{"compound": "Y3Te2S", "space_group": "I4/mmm", "method": "r2SCAN+rVV10", "colour CIELAB (L*)": 64, "colour CIELAB (a*)": 19, "colour CIELAB (b*)": 23, "colour CIELAB (C*)": 30}
{"compound": "Ti3IrSe6", "space_group": "R-3", "method": "r2SCAN meta-GGA", "colour CIELAB (L*)": 67, "colour CIELAB (a*)": 2, "colour CIELAB (b*)": 0.00, "colour CIELAB (C*)": 2}
{"compound": "Ni8AlGe2", "space_group": "C2/m", "method": "r2SCAN meta-GGA", "colour CIELAB (L*)": 79, "colour CIELAB (a*)": 2, "colour CIELAB (b*)": 7, "colour CIELAB (C*)": 8}
{"compound": "C15 Laves phase BaPd2", "space_group": "Fd-3m", "method": "r2SCAN meta-GGA", "colour CIELAB (L*)": 77, "colour CIELAB (a*)": 0.00, "colour CIELAB (b*)": 5, "colour CIELAB (C*)": 5}
{"compound": "CaFeRuSi2", "space_group": "I-4m2", "method": "r2SCAN meta-GGA", "colour CIELAB (L*)": 75, "colour CIELAB (a*)": 0.00, "colour CIELAB (b*)": 2, "colour CIELAB (C*)": 2}
{"compound": "Yb3Si5", "space_group": "P-62m", "method": "r2SCAN meta-GGA", "colour CIELAB (L*)": 76, "colour CIELAB (a*)": -2, "colour CIELAB (b*)": -3, "colour CIELAB (C*)": 4}
{"compound": "Mn2CoIr", "space_group": "I-4m2", "method": "r2SCAN meta-GGA", "colour CIELAB (L*)": 79, "colour CIELAB (a*)": 1, "colour CIELAB (b*)": -4, "colour CIELAB (C*)": 4}
{"compound": "Y2RhAu3Ga4", "space_group": "P-4m2", "method": "r2SCAN meta-GGA", "colour CIELAB (L*)": 77, "colour CIELAB (a*)": 1, "colour CIELAB (b*)": 4, "colour CIELAB (C*)": 4}